We ran r2SCAN+rVV10, against HSE06's band edges on a Ni interstitial defect (Ni_i) in Cu2In2STe3 in C2 and found that its donor CTL below the CB minimum is 0.43 eV and its depth of the deepest CTL from the closest band edge is 0.43 eV. We ran r2SCAN+rVV10 on GeS3Sc4 in C2/m (remark: 100% if the elements aren't told apart) and found that its fraction of the Wulff shape covered by the predominant {hkl} family is 68 %. When BiRhTe in P2_13 is calculated with DFT-HSE06, the calculated minimum direct energy gap is 0.63 eV and the calculated band gap with SOC is 0.28 eV. We ran DFT-r2SCAN on Nd2NiRuO6 in P21/c and found that its ΔHf is -2.47 eV atom⁻¹. We ran r2SCAN+rVV10 on a neutral Se vacancy (V_Se) in BiCsMgSe3 in Cmcm and found that its net magnetic moment of the vacancy supercell relative to the pristine supercell is 0.00 μB. We ran r2SCAN+rVV10 on O4TiV2 in C2/m and found that its incompressibility is 167 GPa. When a (310)-oriented surface of Be2MoTa2 in P4/mbm is calculated with DFT-r2SCAN, the vacuum work function is 4.44 eV. When a (01-11)-oriented surface of Ga2InIr3 in P-3m1 is calculated with DFT-r2SCAN, the γ_surf is 1.14 J m-2.